Compound; Space group; Functional; Remark; Energy relative to the Pnma phase [meV/atom]
Ni2Ge; No. 129; LDA (VWN); doubtful: it includes the strain energy of another functional's geometry; 41.50
1T-HfSe2; -; MS2; doubtful: it includes the strain energy of another functional's geometry; -200.3